We ran MACE-MPA-0+D3(BJ) (machine-learned potential) on Sb4S3Se2Te in P3m1 (+1.5% uniaxial strain along [1-100], other dimensions held) and found that its strain energy is 1.072 meV atom⁻¹ and its uniaxial stress (+ tensile, − compressive) is 0.849 GPa.

We ran PET-MAD-S 1.6 (machine-learned potential) on Sc3YN2 in P63/mmc (+1.2% biaxial strain in the (0001) plane) and found that its strain energy is 3.684 meV atom⁻¹ and its ⟨σ_∥⟩ (tension positive) is 2.877 GPa.

We ran DFT-PBEsol on Ru8Cu intermetallic in I4/mmm, No. 139 and found that its elastic stiffness coefficient c33 is 493.4 GPa, its elastic stiffness coefficient c44 is 231.7 GPa, its Poisson's ratio from the Hill-averaged bulk and shear moduli is 0.257, its longitudinal wave speed c_L in a polycrystal is 6.719 km s⁻¹, its polycrystalline transverse sound velocity is 3.842 km s⁻¹ and its Debye characteristic temperature from elastic data is 537.5 K.

When CH5NO2 in Pc, No. 7 is calculated with r2SCAN+D3(BJ) (remark: doubtful: two programs disagree under rVV10), the volume is 8.4 Å³/atom.

We ran DFT-PBEsol on sodium indium bismuth iodide (Na2InBiI6) in R3, No. 146 and found that its volume is 40.4 Å³/atom.

We ran DFT-PBEsol on Li2GeF6 (lithium hexafluorogermanate) in R3, No. 146 and found that its formation energy is -2.74 eV atom⁻¹.

We ran DFT-PBEsol on Fe4IrGa5 intermetallic in P4/mmm, No. 123 (fixed Fe4IrAl5 cell) and found that its average nearest-neighbor distance is 2.477 Å and its average first-shell bond length around the Ga site is 2.638 Å.

When AuCa2O2Cl in R-3m, No. 166 ((0001) in-plane biaxial strain of +2%) is calculated with DFT-HSE06, the cell parameter a is 3.839 Å, the unit cell dimension c is 27.62 Å, the density is 4.870 g/cm^3, the average nearest-neighbor distance is 2.268 Å, the shortest center-to-vertex distance in the Ca coordination polyhedron is 2.282 Å and the maximum distance from Ca to its first-shell neighbors is 2.282 Å.

We ran DFT-PBEsol on V2Nb2Si4As3P in I4mm, No. 107 and found that its N(E) within ~0.4 eV of E_F is 0.272 states/eV per atom, its Hill shear modulus is 109.8 GPa, its E_Hill is 270.3 GPa, its elastic stiffness coefficient c11 is 366.7 GPa, its elastic stiffness coefficient c12 is 47.32 GPa and its elastic stiffness coefficient c13 is 82.14 GPa.

When tantalum titanium silicide (Ta2Ti3Si4) in P2_1/c, No. 14 is calculated with PET-OMAD-S (machine-learned potential), the lowest zone-center optical phonon frequency (negative if imaginary) is 103.5 cm^-1.

When platinum copper phosphide (Pt5CuP) in P4/mmm, No. 123 ((001) in-plane biaxial strain of -0.75%) is calculated with DFT-r2SCAN, the cell parameter a is 3.843 Å, the unit cell dimension c is 6.998 Å, the density is 17.19 g/cm^3, the average nearest-neighbor distance is 2.507 Å, the shortest center-to-vertex distance in the Cu coordination polyhedron is 2.717 Å and the maximum distance from Cu to its first-shell neighbors is 2.791 Å.

When Mn4Co5 in I4/mmm is calculated with PBEsol+DMFT, the highest long-lived on-site d-electron moment in the paramagnetic (PM) phase is 2.734 μB and the largest instantaneous d-shell magnetic moment is 3.125 μB.